compound  symmetry  functional  formation energy [eV/atom]
ZnPbO3  C2/m, #12  PBE+D3(BJ)  -1.08